DFT results

isolated Pt adatom on a 1T-SnS$_2$ monolayer by rev-vdW-DF2 (remark: the same calculation in r2SCAN+rVV10 missed its lab check on metal adatoms) => adsorption energy from the free atom (negative if bound) -5.057 eV
a-InGaZnO (In:Ga:Zn = 2:1:3), Ga atom (with a share of the trapped electrons; neighbours O at 1.85, 1.95 and 1.98 Å; nearest metal In at 2.66 Å; 2.41 Å from the defect) at interstitial H (charge -1; as a hydroxyl; nearest metals Zn at 2.4 Å, Ga at 2.4 Å, In at 2.6 Å, In at 2.8 Å and Zn at 3.0 Å) by HSE06 ΔSCF on r2SCAN geometries (remark: not checked against measurements; a learned potential made the glass; metals trap two of the electrons, and in HSE06 such forms are almost never as stable as charge +1; without the cell's charged background, about 0.2 eV higher per unit of positive charge) => core-level Ga 2p binding-energy shift (relative to its element's mean in the defect-free film) -0.35 eV
amorphous InGaZnO4 (cooled at 3 K/ps), O atom (neighbours Ga at 1.85 Å (which has 4 O), In at 2.06 Å (5 O), In at 2.26 Å (5 O); 3.21 Å from the defect) at an O vacancy (charge 0; the missing O was bonded to 3 In and 1 Zn; nearest metals Zn at 1.7 Å, In at 1.8 Å, In at 2.6 Å, In at 3.1 Å and In at 3.3 Å), 1 eV broadening, energy scale calibrated to ZnO's measured peak by r2SCAN with a full core hole (remark: not checked against measurements; a learned potential made the glass) => peak cross-section of the O K-edge absorption (1st of 2 peaks) 0.78 Mb, peak cross-section of the O K-edge absorption (2nd of 2 peaks) 1.07 Mb
adsorbate-free Cu(111), band of the bend of CH bonded to two C (mixed with the bend of CH bonded to two C and Ru; bend of CH bonded to two C and Cu; one mode per cell) at the reacting site after the step RuCp2 → Ru(C5H5)* + C5H5*, cell area 0.9 nm² by PBEsol (remark: not checked against measurements; the product may have lower forms) => infrared intensity (per cell, field normal to the surface) 0.3 km/mol